DFT results

Q: What does DFT-PBEsol give for the (010) surface of W4Mo (Fmmm) (8.9 Å film) (remark: doubtful)?
A: The density of electronic states g(E) within roughly 0.2 eV on either side of the Fermi level is 0.789 states/eV per atom.

Q: What does PBE+D3(BJ) give for a two-dimensional structure of NbSSe (Pm) (1-layer)?
A: The density of electronic states g(E) within roughly 0.2 eV on either side of the Fermi level is 0.779 states/eV per atom.

Q: What does DFT-PBE give for Ta2NbRu3 (P4/mmm)?
A: The density of electronic states g(E) within roughly 0.2 eV on either side of the Fermi level is 0.745 states/eV per atom.

Task: estimate the DFT-PBE result for the (100) surface plane of CaCo2P2 (I4/mmm) (3.9 Å slab) (remark: doubtful).
Answer: density of electronic states g(E) within roughly 0.2 eV on either side of the Fermi level 0.495 states/eV per atom

Task: estimate the DFT-PBEsol result for the (110) surface of Ni2AuBi (Fm-3m) (8.9 Å film).
Answer: density of electronic states g(E) within roughly 0.2 eV on either side of the Fermi level 0.796 states/eV per atom

Task: estimate the DFT-PBEsol result for the (100) surface plane of MnP-type IrSi (11.1 Å slab).
Answer: density of electronic states g(E) within roughly 0.2 eV on either side of the Fermi level 0.601 states/eV per atom

Task: estimate the DFT-PBEsol result for the (10-11) surface plane of SrIn2 (P63/mmc) (7.6 Å slab).
Answer: density of electronic states g(E) within roughly 0.2 eV on either side of the Fermi level 0.808 states/eV per atom

Task: estimate the DFT-PBE result for the (0001) surface of hcp Ag (P63/mmc) (7.3 Å film) (remark: doubtful).
Answer: density of electronic states g(E) within roughly 0.2 eV on either side of the Fermi level 0.310 states/eV per atom

Task: estimate the optB86b-vdW result for ThCoSi3 (I4mm).
Answer: density of electronic states g(E) within roughly 0.2 eV on either side of the Fermi level 0.344 states/eV per atom

Q: What does DFT-PBE give for a (0001) surface slab of Ti (≈9 Å thick, Ti → Ag substitution at the outermost Ti sites)?
A: The density of electronic states g(E) within roughly 0.2 eV on either side of the Fermi level is 1.095 states/eV per atom.

Task: estimate the rVV10 result for Ti3Sn (Cmcm).
Answer: density of electronic states g(E) within roughly 0.2 eV on either side of the Fermi level 0.936 states/eV per atom

Task: estimate the DFT-PBEsol result for the (11-20) surface of TaSiC2 (P63mc) (4.8 Å film).
Answer: density of electronic states g(E) within roughly 0.2 eV on either side of the Fermi level 0.305 states/eV per atom

Q: What does DFT (LDA) give for the (010) surface of Ga (Cmce) (11.5 Å film) (remark: doubtful)?
A: The density of electronic states g(E) within roughly 0.2 eV on either side of the Fermi level is 0.550 states/eV per atom.

Task: estimate the PBE+rVV10L result for Ta2RuCo (P4/mmm) (remark: not the ground state).
Answer: density of electronic states g(E) within roughly 0.2 eV on either side of the Fermi level 0.990 states/eV per atom, spin polarization ratio near the Fermi energy -10.43 % and maximum spin magnetic moment on a single atom 1.195 Bohr magnetons

Task: estimate the DFT-PBE result for Fe3CoPtNi (Amm2).
Answer: density of electronic states g(E) within roughly 0.2 eV on either side of the Fermi level 0.899 states/eV per atom, spin polarization ratio near the Fermi energy -58.96 % and maximum spin magnetic moment on a single atom 2.810 Bohr magnetons

Q: What does WC give for B2 SiCo?
A: The density of electronic states g(E) within roughly 0.2 eV on either side of the Fermi level is 0.879 states/eV per atom, the Fermi velocity averaged over the Fermi surface is 2.528 10⁵ m/s, the spin polarization ratio near the Fermi energy is -55.42 % and the maximum spin magnetic moment on a single atom is 0.535 Bohr magnetons.